Calculated properties

In₄IrEu in Pmma, #51 by r²SCAN → formation energy from the elements -0.5 eV per atom